DFT results

Cd2ZnAu6Mg3Ba3 in C2, #5 / DFT-LDA (remark: doubtful: it includes the strain energy of another functional's geometry) / enthalpy of mixing ΔH_mix from the C2 end members BaMgAu2Zn and BaMgAu2Cd 5.525 meV/atom